Simulation summary

Rh7Al in Fm-3m | LDA (remark: doubtful: it includes the strain energy of another functional's geometry) | heat of formation -0.25 eV/atom
Be4MgTe5 in I-4m2, lattice fixed to that of Be4CdTe5 | PBEsol0 | calculated minimum direct band gap 3.430 eV | median energy of optical excitations 6.572 eV
C2HgN2Se2 in C2/m | r2SCAN+D3(BJ) | calculated minimum direct band gap 2.310 eV
inverse Heusler Fe2CoGe | MACE-MPA-0 (machine-learned potential) | longitudinal sound velocity vl (polycrystalline) 6.045 km/s | transverse elastic wave velocity in the polycrystal 3.044 km/s | ΘD (elastic) 445.8 K